First-principles data

SevenNet-0 (machine-learned potential) run on orthorhombic lead zirconium titanium oxide (Pb2ZrTiO6) (#25), -2.25% (001) biaxial strain, out-of-plane dimension fixed finished: strain energy = 12.35 meV atom⁻¹, avg. in-plane stress (+ = tension) = -6.384 GPa
PET-OMAD-S (machine-learned potential) run on orthorhombic TaNbAsP (#25), ε = +1.6% along [010], all other strain components zero finished: strain energy = 3.616 meV atom⁻¹, uniaxial stress (+ tensile, − compressive) = 4.418 GPa
MACE-MPA-0 (machine-learned potential) run on rhombohedral scandium indium oxide (Sc3InO6) (#146), -3.6% [0001] uniaxial strain finished: strain energy = 9.650 meV atom⁻¹, uniaxial stress (+ tensile, − compressive) = -6.796 GPa
MEAM (force field) run on trigonal intermetallic Co5Cu (#164), biaxially strained by -1.6% in the (0001) plane finished: strain energy = 6.645 meV atom⁻¹, avg. in-plane stress (+ = tension) = -6.128 GPa
PET-OMAD-S (machine-learned potential) run on rock-salt ZrN (Fm-3m), +1.6% biaxial strain in the (001) plane finished: strain energy = 10.38 meV atom⁻¹, avg. in-plane stress (+ = tension) = 8.514 GPa
PET-OMat-S (machine-learned potential) run on tetragonal V5B2Si (#140), biaxially strained by +1.6% in the (100) plane finished: strain energy = 8.506 meV atom⁻¹, avg. in-plane stress (+ = tension) = 7.389 GPa
rSCAN run on LaFe3Si2 (P6/mmm), +2.4% biaxial strain in the (0001) plane (remark: doubtful) finished: strain energy = 9.154 meV atom⁻¹
PET-MAD-S 1.6 (machine-learned potential) run on tetragonal lanthanum aluminum oxide (LaAlO3) (#140), +2% [001] uniaxial strain finished: strain energy = 3.132 meV atom⁻¹, uniaxial stress (+ tensile, − compressive) = 4.561 GPa
MACE-MPA-0 (machine-learned potential) run on Ba2SrTi3O9 (P-3m1), -3% uniaxial strain along [11-20] finished: strain energy = 10.44 meV atom⁻¹, uniaxial stress (+ tensile, − compressive) = -8.820 GPa
GGA-PBEsol run on rhombohedral ordered Sc0.5In0.5N (#166), +4.5% [1-100] uniaxial strain (remark: doubtful: it includes the strain energy of another functional's geometry) finished: strain energy = 31.53 meV atom⁻¹
GGA-PBE run on monoclinic HfO2, -1.5% (100) biaxial strain, out-of-plane dimension fixed finished: strain energy = 8.847 meV atom⁻¹, avg. in-plane stress (+ = tension) = -7.802 GPa
MACE-MPA-0 (machine-learned potential) run on tetragonal ZrOS (#129), biaxially strained by -2.4% in the (110) plane finished: strain energy = 16.90 meV atom⁻¹, avg. in-plane stress (+ = tension) = -8.487 GPa
DFT-LDA run on PbSnSTe (R3m), -1.5% biaxial strain in the (0001) plane finished: strain energy = 3.387 meV atom⁻¹, avg. in-plane stress (+ = tension) = -1.321 GPa
Stillinger-Weber (force field) run on trigonal cadmium mercury zinc selenide (CdHgZn2Se4) (#156), biaxially strained by +2% in the (0001) plane finished: strain energy = 7.385 meV atom⁻¹, avg. in-plane stress (+ = tension) = 2.317 GPa
GGA-PBE run on hexagonal ZnS, +2% (10-10) biaxial strain, out-of-plane dimension fixed finished: strain energy = 7.202 meV atom⁻¹, avg. in-plane stress (+ = tension) = 2.988 GPa
GGA-PBEsol run on Si2N2O (Cmc21), +1% biaxial strain in the (100) plane finished: strain energy = 1.931 meV atom⁻¹, avg. in-plane stress (+ = tension) = 2.810 GPa